zinc-blende GaP (F-43m), N on P's site next to O on P's site, charge -1, C1 symmetry, local vibrational mode: the 3rd highest of 5 by r2SCAN meta-GGA (remark: the cell may be too small) => isotope shift of the harmonic wavenumber (¹⁵N in place of ¹⁴N at the defect's N) -14.9 cm-1